Calculated properties

[r²SCAN] Sc-Pt-Au compound Sc3Pt2Au [No. 123], (110) surface plane, outermost layer Sc3Pt2Au, subsurface Sc3Pt2Au: surface energy per unit area = 1.2 J m-2
[r²SCAN] Y0.75Sc0.25B2 [P6/mmm], random alloy: mean nearest-neighbour Y–B distance = 2.68 angstrom, mean nearest-neighbour Sc–B distance = 2.64 angstrom
[HSE06] fluorite CaF2, La_Ca-La_Ca associate (remark: the host may rearrange around La_Ca–La_Ca(-1)): acceptor level (1−/0) above Ev = 8.56 eV, acceptor level (1−/0) below Ec = 0.89 eV
[HSE06] zinc selenide (ZnSe), V_Se-Cl_Se associate (remark: the host may rearrange around Cl_Se–v_Se(-1); shallow levels aren't counted): lowest charge at which the defect is stable = -1 e
[r2SCAN with HSE06 band edges] Ba2 N8 Si5 [No. 31], V_Si, 2a (0, 0.6, 0.47), allowed μi giving the lowest defect ΔHf (remark: further charges may be stable): E_form at the VBM (q = +2) = 5.71 eV, E_form at the VBM (q = +1) = 6.49 eV, E_form at the VBM (q = 0) = 7.66 eV, E_form at the VBM (q = -1) = 8.78 eV, E_form at the VBM (q = -2) = 10.82 eV, E_form at the VBM (q = -3) = 12.86 eV
[r2SCAN+rVV10] delafossite KCeS2, (10-11) surface plane, outermost layer half a layer of K, subsurface S: outward relaxation of surface K atoms relative to the slab center = -0.05 angstrom
[HSE06] hafnium oxide (HfO2) [No. 29], H_i-Ti_Hf associate: E_bind (energy cost of separating the pair) for Fermi energy at mid-gap = 0.20 eV, E_bind (energy cost of separating the pair) for neutral defects = 2.30 eV
[r2SCAN with HSE06 band edges] lithium titanium oxide (Li2Ti6O13) [No. 12], V_Li, optimal growth conditions for forming the defect: E_form (EF at midgap) = 0.77 eV